Calculated properties

## KLaTi$_{2}$O$_{6}$ (space group Amm2), under 4 GPa pressure
PBE results
V/N: 12 Å3/atom

## ordered Cd$_{0.8}$Hg$_{0.2}$S$_{0.2}$Se$_{0.8}$ (space group R3m), under 6 GPa pressure
PBE results
V/N: 26 Å3/atom

## Ba$_{2}$ZnTeO$_{6}$ (space group Fm-3m)
PBE results
V/N: 14 Å3/atom

## Ba$_{2}$RuNbO$_{6}$ (space group P4/mmm), +2% strain applied along the [110] axis
LAK results
electronic density of states near the Fermi level (within about 0.2 eV): 0.204 states/eV per atom
spin polarization around the Fermi energy: -82.32 %
maximum local spin moment: 0.835 Bohr magnetons